Calculated properties

Calculations on Sc6Bi2SbS3 [C2/m] with hybrid DFT (HSE06) (remark: doubtful: it includes the strain energy of another functional's geometry) yield a formation energy of -1.4 eV per atom.